First-principles data

- Mn3Fe2Co6Ge (Imm2): DFT-r2SCAN average volume per atom 11.5 Å3/atom
- Au$_{6}$Ba$_{2}$PdSi (#166), $\mathrm{v_{Ba}}$ (q = 0) defect, supercell size: 30 atoms, reference: pure elements: WC (remark: doubtful: it includes the strain energy of another functional's geometry) formation energy 4.22 eV
- Co$_{4}$Ga$_{3}$Zn (#123): DFT-HSE06 density of states N(E) averaged over approximately E$_{F}$ ± 0.4 eV 0.212 states/eV per atom
- BaAuZnGa2 (I-4m2): PET-OMat-S (machine-learned potential) average volume per atom 23.3 Å3/atom
- Ag$_{6}$Au$_{2}$Mn (#12), (100) slab, 11.7 Å slab: DFT-r2SCAN surface energy γ 1.10 J/m^2
- Mn2InTaO6 (R3), Tl substituting for In, 1 in 4: DFT-r2SCAN cell spin magnetic moment 0.000 Bohr magnetons, maximum spin magnetic moment on a single atom 4.317 Bohr magnetons
- Pt$_{2}$Rh$_{5}$ (#139), (100) slab, 5.4 Å slab: DFT-r2SCAN (remark: doubtful: the cells may differ in a second way, such as a distortion that only some of them made, so their differences needn't come from the stated change) work function 5.12 eV
- rock-salt PbSe (Fm-3m), Ca substituting for Pb, 1 in 16: DFT-r2SCAN theoretical width of the largest electronic gap close to E$_{F}$ 0.688 eV, theoretical ε(lowest unoccupied) − ε(highest occupied) 0.688 eV; vs experiment: undoped PbSe (cubic, Fm-3m): band gap 0.27 eV (300 K)
- As$_{5}$Ga$_{8}$Sb$_{2}$Se (#5), distant pair: MS1 (remark: doubtful: it includes the strain energy of another functional's geometry) pair interaction energy (negative = attractive) 0.087 eV
- FeGaZr$_{4}$ (#124), $\mathrm{v_{Zr}}$ (q = 0) defect, supercell size: 24 atoms, reference: pure elements: DFT (LDA) (remark: doubtful: it includes the strain energy of another functional's geometry) formation energy 3.23 eV
- Ti3Si2Ge4 (C2): HISS density of states N(E) averaged over approximately E$_{F}$ ± 0.4 eV 0.305 states/eV per atom, mixing energy relative to TiSi$_{2}$ and TiGe$_{2}$ in the P6222 structure 19.19 meV per atom
- Cd$_{5}$Se$_{8}$Zn$_{3}$ (#8), $\mathrm{Zn_{i}}$ (q = 0) defect, supercell size: 32 atoms, reference: pure elements: DFT-r2SCAN formation energy 1.96 eV
- Ag$_{6}$AsBiO$_{8}$ (#146): vdW-DF3-opt2 theoretical band-gap energy 0.00 eV
- In4Ga3As6Sb (R3m), neutral In vacancy (site 4 of 4), 42-atom cell: DFT-HSE06 theoretical ε(lowest unoccupied) − ε(highest occupied) 0.000 eV
- Hf2VC3 (I4/mmm), P substituting for C (next to 2 Hf and 4 V), 1 in 15: DFT-HSE06 density of states N(E) averaged over approximately E$_{F}$ ± 0.4 eV 0.211 states/eV per atom
- Co$_{16}$Ga$_{15}$Ni (#225): DFT-r2SCAN density of states N(E) averaged over approximately E$_{F}$ ± 0.4 eV 0.584 states/eV per atom
- Cs$_{2}$SnTe$_{4}$Zn (#121), (100) slab, 4.5 Å slab: DFT-HSE06 surface energy γ 0.16 J/m^2
- Au$_{2}$S$_{4}$SnSr (#23), (100) slab, 16.2 Å slab: PBEsol+D3(BJ) ionization potential (IP) 5.40 eV
- AlPd$_{2}$ (#139), (100) slab, 13.2 Å slab: PET-MAD-S 1.6 (machine-learned potential) surface energy γ 1.98 J/m^2
- Ca$_{6}$SnZn$_{5}$ (#71): PET-OMat-S (machine-learned potential) formation energy -0.33 eV/atom
- MnNi3 (P63/mmc), (0001) surface, 8.1 Å film: r2SCAN+rVV10 theoretical band-gap energy 0.00 eV; vs experiment: bulk MnNi3 (ordered fcc, Pm-3m): band gap 0 eV (metallic, no gap)
- AuO$_{8}$RbS$_{2}$ (#2), $\mathrm{Cu_{i}}$ (q = 0) defect, supercell size: 36 atoms, reference: pure elements: DFT-HSE06 formation energy -0.11 eV
- Cl$_{3}$CrRb (#15), (110) slab, 12.0 Å slab: HSEsol (remark: not the ground state; doubtful: it includes the strain energy of another functional's geometry) surface energy γ 0.09 J/m^2
- Y5Cu4Ga (P4/mmm), (110) surface, 4.9 Å film: r2SCAN+D3(BJ) (remark: doubtful) density of states N(E) averaged over approximately E$_{F}$ ± 0.2 eV 1.073 states/eV per atom
- magnesium aluminate spinel: revM11 theoretical width of the largest electronic gap close to E$_{F}$ 13.08 eV, theoretical ε(lowest unoccupied) − ε(highest occupied) 13.08 eV
- IrMgNiSc (#216): DFT-PBEsol density of states N(E) averaged over approximately E$_{F}$ ± 0.2 eV 0.368 states/eV per atom, average Fermi velocity 4.203 10⁵ m/s, G$_{VRH}$ 49.06 GPa, polycrystalline Young's modulus (Hill) 131.6 GPa, elastic constant C$_{11}$ 169.2 GPa, elastic constant C$_{12}$ 122.3 GPa
- RaSr2F6 (I4/mmm), neutral Ra vacancy, 36-atom cell, from the pure elements: r2SCAN+D4 formation energy 14.12 eV
- CaZn2GaAl (Imm2): MACE-MPA-0 (machine-learned potential) G$_{VRH}$ 30.93 GPa, polycrystalline Young's modulus (Hill) 77.85 GPa, Voigt-Reuss-Hill Poisson ratio ν$_{VRH}$ 0.259, longitudinal sound velocity v$_{l}$ (polycrystalline) 4.552 km s⁻¹, v$_{t}$ (polycrystal) 2.597 km s⁻¹, elastic Debye temperature θ$_{D}$ 319.9 K
- PbPd$_{4}$Sc$_{4}$Sn (#83): PET-OMat-S (machine-learned potential) v$_{t}$ (polycrystal) 2.183 km s⁻¹, elastic Debye temperature θ$_{D}$ 269.7 K
- LiCl2 (P-1), (100) surface, 7.0 Å film: HISS theoretical band-gap energy 5.22 eV
- Al$_{2}$In$_{2}$NP$_{3}$ (#156), (11$\bar{2}$0) slab, 9.6 Å slab: DFT (LDA) (remark: doubtful: it includes the strain energy of another functional's geometry) surface energy γ 0.76 J/m^2
- NiPd$_{2}$Pt$_{3}$Si$_{4}$ (#38): DFT-r2SCAN average volume per atom 13.8 Å3/atom